DFT results

1. BaAgSbSe3 in P21/m: r2SCAN (remark: without LO-TO splitting) maximum zone-center phonon frequency (no LO-TO splitting) 170 1/cm
2. CsGaH4 in Pnma, (100) surface, 14.8 Å film: HISS+SOC (remark: doubtful: the cells may differ in a second way, such as a distortion that only some of them made, so their differences needn't come from the stated change) calculated min. direct gap 6.274 eV
3. HgZn6S5Se2 in R3m, neutral S vacancy (site 1 of 5), 42-atom cell, from the pure elements: MACE-MPA-0+D3(BJ) (machine-learned potential) E_form 3.96 eV
4. scandium copper germanide (Sc3Cu4Ge4) in C2/m, Mn_Sc (6-fold site), 1 in 9: r2SCAN N(E) within ~0.4 eV of E_F 0.251 states/eV per atom, spin polarisation of the electronic states near the Fermi level 6.18 %, net μ_spin per cell 3.816 μ_B, largest local magnetic moment (spin contribution) 4.205 μ_B
5. intermetallic ScPd14Ag in P4/mmm, neutral Vac_Pd (site 5 of 5), 32-atom cell, from the pure elements: MACE-MPA-0 (machine-learned potential) E_form 1.29 eV
6. intermetallic CoAu2Zn5 (100) in I4/mmm, 9.8 Å film: HSEsol calculated bandgap 0.00 eV
7. intermetallic TiAl7 in C2/m: r2SCAN N(E) within ~0.4 eV of E_F 0.463 states/eV per atom
8. intermetallic TaCo2 in Fd-3m: PBEsol ΔE_f -0.26 eV atom⁻¹